Calculated properties

| compound | case | method | remark | result |
|---|---|---|---|---|
| SiCl4/a-InGaZnO4, clean amorphous surface | molecular adsorption, coverage 0.86 nm⁻² | r2SCAN+rVV10 | not checked against measurements; one small patch, and a learned potential made the glass; at best metastable, as a reacted form is lower in r2SCAN+rVV10 | energy of adsorption, negative when adsorption is favorable -1.37 eV |
| Si3Ge (P-4m2) doped with antimony to 2.5×10²⁰ cm⁻³ (2.08% of the germanium sites) | long-range-ordered alloy, regularly spaced neutral dopants, constrained to the pristine r2SCAN cell, no SO coupling | LAK on r2SCAN geometries | the same calculation in HSE06 missed its lab check | computed band-gap change ΔEg for jellium electron doping of the pure host to the same carrier concentration 0.002 eV |
| W (110), bare | reaction Hf(MeCp)2Me(OMe) → C14H19HfO* + H* (by C-H scission; Hf(MeCp)2Me(OMe) = methoxo(methyl)bis(methylcyclopentadienyl)hafnium) at a full inhibitor layer of 3-hexyne (bound by hexyne → C6H9* + ½ H2; 3.4 per nm²), less one molecule per cell,, 1.48 nm² periodic slab model | r2SCAN+rVV10 | an unconfirmed saddle | transition-state Bader charge of the reacting W atom 0.25 e; transition-state Bader charge of the reacting C atom -0.20 e; transition-state Bader charge of the reacting H atom -0.25 e |
| Σ3 (22-1)/(001)[1-10] asymmetric tilt grain boundary in fluorite NiSi2 | - | RPBE | not checked against measurements | separation energy 1.87 J m-2 |
| gas-phase reaction MoOF4 + Si(NH2)3 → MoF4 + Si(O)(NH2)3 | second reactant: a molecular model of a K centre, which is a threefold Si with an unpaired electron; surface modeled: silicon nitride | ωB97X-D3(BJ) | - | q_Hirshfeld(Mo) in product 1 1.01 e; Si–O internuclear separation for the new bond in the second-listed product 1.67 Å; Si–O Mayer bond order in the second product (new bond) 1.16; net charge on Si in the second product from Hirshfeld population analysis 0.47 e |
| the Σ83 (735)[11-2] symmetric tilt grain boundary in rock-salt TiN | - | r²SCAN | not checked against measurements | grain boundary energy per unit area 2.541 J m-2; ΔV/A 0.49 Å |
| HNEtMe adsorbed on β-Si3N4(0001) with 6.0 NH2 and 6.0 NH per nm² | molecular adsorption, coverage 0.67 nm⁻² | r2SCAN+rVV10 | - | d_min(H···N) for N-H···N hydrogen bonds donated by the surface 2.10 Å |
| reaction of adsorbed MoO(NH)Cl4 with adsorbed H to produce adsorbed MoO(NH)Cl3 and HCl on the Mo/N-terminated (001) surface of β-Mo2N | - | rev-vdW-DF2 | this method puts whole depositions too far uphill | surface reaction energy ΔE, each adsorbate in its own cell -0.50 eV |